Computed values

HSE06 ΔSCF on r²SCAN+rVV10 geometries run on α-cristobalite SiO2(101) with 4.9 Q³ silanols/nm², C atom (in a molecule with no bond to the surface; bonded to 3 H and Si; one of 3 alike) of intact adsorbed SiMe3(OEt), adsorbed at a surface density of 0.61 × 10¹⁴ per cm² (remark: its lab check passed, but had no case like this) finished: core-level C 1s binding energy (from the vacuum level of the adsorbate-free surface, calibrated to one measured line) = 289.70 eV
RPBE ΔSCF on r²SCAN+rVV10 geometries run on bare Mo(110), C atom (bonded to 3 C, and to Mo of the surface) of intact adsorbed benzaldehyde, coverage 0.89 per nm² (remark: its lab check passed, but had no case like this) finished: core-level C 1s binding energy (from the Fermi level, calibrated to one measured line) = 284.55 eV
HSE06 ΔSCF on r²SCAN+rVV10 geometries run on clean (001)-oriented monoclinic HfO2 surface, C atom (in C5H7O2; bonded to 3 H and C; one of 2 alike) of reacted acetylacetone (enol) (split into C5H7O2 (on Hf) and H (on O)), adsorbed at a surface density of 0.95 × 10¹⁴ per cm² (remark: its lab check passed, but had no case like this; the surface is metastable, as it has a lower form; other products may be lower) finished: core-level C 1s binding energy (from the vacuum level of the adsorbate-free surface, calibrated to one measured line) = 291.01 eV
r²SCAN ΔSCF on r²SCAN+rVV10 geometries run on pristine Ru(0001), C atom (in C4CrO4; bonded to O and Cr, and to 2 Ru of the surface) of reacted Cr(CO)6 (split into C4CrO4 (on Ru) and 2 × CO (on Ru)), adsorbed at a surface density of 0.99 × 10¹⁴ per cm² (remark: its lab check passed, but had no case like this; other products may be lower) finished: core-level C 1s binding energy (from the Fermi level, calibrated to one measured line) = 284.83 eV
PBEsol ΔSCF on r²SCAN+rVV10 geometries run on Ir(111) with a quarter monolayer of O adsorbed at fcc hollows in a (2×2) pattern, C atom (bonded to 3 H and Si; one of 3 alike) of intact adsorbed SiHMe3, adsorbed at a surface density of 0.98 × 10¹⁴ per cm² (remark: its lab check passed, but had no case like this; at best metastable, as a reacted form is lower) finished: core-level C 1s binding energy (from the Fermi level, calibrated to one measured line) = 283.82 eV
RPBE ΔSCF on r²SCAN+rVV10 geometries run on pristine Co(0001), C atom (in C6H5S; bonded to 2 C and S, and to Co of the surface) of reacted PhSH (split into C6H5S (on Co) and H (on Co)), adsorbed at a surface density of 1.19 × 10¹⁴ per cm² (remark: its lab check passed, but had no case like this; other products may be lower) finished: core-level C 1s binding energy (from the Fermi level, calibrated to one measured line) = 284.63 eV